DFT results

Q: What does RPBE give for an atomically thin sheet of InSbSe$_3$ (on the lattice of BiSbSe3) (remark: doubtful)?
A: The CBM depth below vacuum is 4.86 eV.

Q: What does PBE give for delafossite cuprous aluminate in R$\bar{3}$m, no. 166 (+1.6% biaxial strain in the (0001) plane)?
A: The calculated bandgap is 1.96 eV.

Task: estimate the rVV10 result for Ge2Y2Te5 in P-3m1 (+0.75% biaxial strain in the (0001) plane).
Answer: a-axis lattice constant 4.397 Å, c-axis length 17.46 Å, D$_{calc}$ 5.458 g cm⁻³, avg. NN distance r$_{NN}$ 3.039 Å, shortest center-to-vertex distance in the Y coordination polyhedron 3.000 Å and largest Y–ligand distance in the first coordination shell 3.258 Å

Q: What does SevenNet-l3i5 (machine-learned potential) give for TiPbO$_2$S in Pmm2, no. 25?
A: The average volume per atom is 16.7 Å³ per atom.